{"compound": "Sb2Te2Se", "system": "2D sheet", "method": "PET-OMat-S+D3(BJ) (machine-learned potential)", "remark": "doubtful: the cell and its end members may not have kept one structure", "mixing enthalpy ΔH_mix with respect to Sb2Se3 and Sb2Te3 in the same 2D structure [meV atom⁻¹]": -10.98}